Calculated properties

Calculations on CaV$_4$O$_{10}$ (space group Pmm2) (ferromagnetically ordered) with GGA-PBEsol yield an enthalpy of formation of -2.46 eV/atom.

Calculations on perfluoromethane (space group Fdd2) with PET-MAD-S 1.6+D3(BJ) (machine-learned potential) yield an enthalpy of formation of -2.04 eV/atom.

Calculations on Ca$_2$CdO$_3$ (space group Immm) with LDA yield an enthalpy of formation of -2.59 eV/atom.

With r2SCAN+rVV10, we obtain for Cr$_2$AlInSe$_6$ (space group Cm) (ferromagnetically ordered) an enthalpy of formation of -0.80 eV/atom.

Calculations on Li2MgSiTe4 (space group I-4) with BEEF-vdW yield an enthalpy of formation of -0.64 eV/atom.

Calculations on Pb4ZnSe3Te2 (space group R-3m) with HSE yield an enthalpy of formation of -0.48 eV/atom.

Calculations on Ti$_5$C$_2$N$_3$ (space group Immm) with SevenNet-0 (machine-learned potential) yield an enthalpy of formation of -1.47 eV/atom.

With BEEF-vdW, we obtain for Nb$_3$TeSe$_5$ (space group Cm) (remark: doubtful: it includes the strain energy of another functional's geometry) an enthalpy of formation of -0.74 eV/atom.

Calculations on Sr$_3$ZnBi$_2$O$_9$ (space group P-3m1) with r²SCAN yield an enthalpy of formation of -1.93 eV/atom.

Calculations on Ga$_6$O (space group R-3m) with LDA (remark: doubtful: it includes the strain energy of another functional's geometry) yield an enthalpy of formation of -0.36 eV/atom.

With GGA-PBEsol, we obtain for CaVS$_3$ (space group Pnma) an enthalpy of formation of -1.33 eV/atom.

Calculations on Sc$_5$RhAg$_4$ (space group P4/mmm) with r²SCAN yield an enthalpy of formation of -0.44 eV/atom.

Calculations on CsScMnI$_6$ (space group P312) with r²SCAN yield an enthalpy of formation of -1.47 eV/atom.

Calculations on CaFe4Sb12 (space group Im-3) (spins ferromagnetic) with WC (remark: doubtful: it includes the strain energy of another functional's geometry) yield an enthalpy of formation of -0.22 eV/atom.

With MACE-MPA-0 (machine-learned potential), we obtain for Ca$_2$IrInO$_6$ (space group C2/m) an enthalpy of formation of -1.99 eV/atom.

Calculations on Fe7Ni (space group Pmmm) with GGA-PBEsol yield an enthalpy of formation of 0.03 eV/atom.

With SOGGA, we obtain for Zr$_3$Ni$_4$Ge$_4$ (space group Immm) (remark: doubtful: it includes the strain energy of another functional's geometry) an enthalpy of formation of -0.84 eV/atom.

With LDA, we obtain for InAl$_5$PAs$_5$ (space group Pmm2) (remark: doubtful: it includes the strain energy of another functional's geometry) an enthalpy of formation of -0.43 eV/atom.

With MACE-MPA-0 (machine-learned potential), we obtain for Ca$_3$Nb$_2$TiO$_9$ (space group P-3m1) an enthalpy of formation of -2.95 eV/atom.

Calculations on HfTiCu (space group P4/nmm) with RPA@r2SCAN yield an enthalpy of formation of -0.11 eV/atom.

With PBEsol+D3(BJ), we obtain for Mg$_7$CdSi$_4$ (space group P-43m) (remark: doubtful: it includes the strain energy of another functional's geometry) an enthalpy of formation of -0.11 eV/atom.

With GGA-PBEsol, we obtain for RbKLiAs (space group P2$_1$/m) an enthalpy of formation of -0.43 eV/atom.

With PET-OMat-S (machine-learned potential), we obtain for tungsten(IV) selenide (space group P2$_1$/m) (remark: doubtful: it includes the strain energy of another functional's geometry) an enthalpy of formation of -0.44 eV/atom. When WSe2 (P63/mmc) is measured, the formation enthalpy is -190.2 kJ/mol (298.15 K, third-law evaluation of vapour pressures at 1173-1423 K, uncertainty 10 kJ/mol, Knudsen effusion).

With HSE, we obtain for Cu$_2$Ti$_3$O$_8$ (space group C2/m) (remark: doubtful: it includes the strain energy of another functional's geometry) an enthalpy of formation of -2.41 eV/atom.